* Ir₃RhAl₄ [I4/mmm, no. 139]: r2SCAN meta-GGA average DOS within approximately ±0.4 eV of the Fermi level 0.302 states/eV per atom
* Sr₃Zn₈Ga₃ [P1̄, no. 2], neutral Zn vacancy (VZn) (9-fold site), cell size N_atoms = 28: r2SCAN meta-GGA average DOS within approximately ±0.4 eV of the Fermi level 0.385 states/eV per atom